Simulation summary

Calculations on In8V7O32P [Cmm2, orthorhombic] with r²SCANh yield a density of 4.74 g/cm3 and a ΔE vs. competing phases of 4 meV per atom.

With r²SCAN+rVV10, we obtain for Y3Si4 [Cmcm, orthorhombic] a density of 4.31 g/cm3, a ΔE vs. competing phases of 115 meV per atom, an E_coh per atom of 5.32 eV/atom and a total DOS at the Fermi energy of 0.51 per eV per atom.

Calculations on Ta5BiAg5LiCs12Te24 [F222, orthorhombic] with DFT-r2SCAN yield a density of 5.15 g/cm3, a ΔE vs. competing phases of 13 meV per atom and an E_coh per atom of 3.33 eV/atom.

Calculations on Zr2CTe2 [P-3m1, trigonal] with DFT-r2SCAN yield a density of 6.55 g/cm3, an E_coh per atom of 5.61 eV/atom and a total DOS at the Fermi energy of 0.651 per eV per atom.

Calculations on As2Te3 [P21/m] with r²SCAN+D4 yield a density of 5.99 g/cm3. In the lab, As2Te3 (monoclinic, C2/m) shows a density of 6 g/cm³ (single crystal, 293 K).

Calculations on CaB3N4H [P21/c, monoclinic] with DFT-r2SCAN yield a density of 2.28 g/cm3, a ΔE vs. competing phases of 41 meV per atom and an E_coh per atom of 5.88 eV/atom.

With DFT-r2SCAN, we obtain for PtCo [P-3m1, trigonal] a density of 15.69 g/cm3, an E_coh per atom of 5.26 eV/atom and a total DOS at the Fermi energy of 0.604 per eV per atom. Experiment gives PtCo (P4/mmm) a density of 15.5 g/cm³ (permanent magnet grade).

With DFT-r2SCAN, we obtain for Hf3N4H2 [R-3m] a density of 10.33 g/cm3, a ΔE vs. competing phases of 73 meV per atom, an E_coh per atom of 6.16 eV/atom and a total DOS at the Fermi energy of 0.22 per eV per atom.

Calculations on ScLuC [F-43m, cubic] with DFT-r2SCAN yield a density of 6.71 g/cm3, a ΔE vs. competing phases of 15 meV per atom, an E_coh per atom of 5.84 eV/atom and a total DOS at the Fermi energy of 0.59 per eV per atom.

Calculations on Li2RbTe [R3m, rhombohedral] with r²SCAN+rVV10 yield a density of 2.93 g/cm3, a ΔE vs. competing phases of 167 meV per atom, an E_coh per atom of 2.42 eV/atom and a total DOS at the Fermi energy of 0.05 per eV per atom.

With DFT-r2SCAN, we obtain for NiCu7Al6 [R-3m] a density of 6.34 g/cm3, a ΔE vs. competing phases of 26 meV per atom, an E_coh per atom of 4.11 eV/atom and a total DOS at the Fermi energy of 0.18 per eV per atom.

With DFT-r2SCAN, we obtain for Ga3CuNd2 [Imm2, orthorhombic] a density of 7.07 g/cm3, a ΔE vs. competing phases of 17 meV per atom and a total DOS at the Fermi energy of 0.68 per eV per atom.